First-principles data

Compound; Symmetry; Case; Theory; Result; expt.
BeGa2O4; No. 122; temperature: 300; r2SCAN; r2SCAN BTE lattice thermal conductivity along c at 300 K 26.37 W/(m K); -
Al2SnO5; No. 10; temperature: 300, grain: 1; r2SCAN; r2SCAN BTE lattice thermal conductivity along c at 300 K 16.50 W/(m K); -
OsBeGe; No. 107; temperature: 300; r2SCAN; "r2SCAN BTE lattice thermal conductivity along c at 300 K 24.35 W/(m K); increase in κL from natural abundance to isotopically pure at 300 K in r2SCAN 13.9 %"; -
ZrCoAs; No. 216; temperature: 300; r2SCAN; r2SCAN BTE lattice thermal conductivity along c at 300 K 23.39 W/(m K); -
AlF3 (aluminum trifluoride); No. 204; temperature: 300, grain: 1; r2SCAN; r2SCAN BTE lattice thermal conductivity along c at 300 K 15.13 W/(m K); AlF3 (phase not stated): thermal conductivity = 0.31 W/(m K) (cross-plane, 0.194-0.544 um film on sapphire)
CuGaSi2As4; I-4; temperature: 300; r2SCAN; r2SCAN BTE lattice thermal conductivity along c at 300 K 25.97 W/(m K); -
zircon-type YAsO4; I41/amd; temperature: 300; r2SCAN; "r2SCAN BTE lattice thermal conductivity along c at 300 K 17.68 W/(m K); lattice heat conductivity over linear thermal expansivity (λ_lat/α) at 300 K with the r2SCAN functional 3.49 MW/m"; -
Os3GaAlSi3; No. 2; temperature: 300; r2SCAN; r2SCAN BTE lattice thermal conductivity along c at 300 K 8.15 W/(m K); -
chalcopyrite beryllium silicon nitride; -; temperature: 300; r2SCAN; r2SCAN BTE lattice thermal conductivity along c at 300 K 204.77 W/(m K); -
sulvanite Cu3VS4; No. 215; temperature: 300; r2SCAN; r2SCAN BTE lattice thermal conductivity along c at 300 K 8.72 W/(m K); -
GeAs (germanium monoarsenide); No. 55; temperature: 300; r2SCAN; r2SCAN BTE lattice thermal conductivity along c at 300 K 35.51 W/(m K); -
MgZnCl4; No. 110; temperature: 300; r2SCAN; r2SCAN BTE lattice thermal conductivity along c at 300 K 0.40 W/(m K); -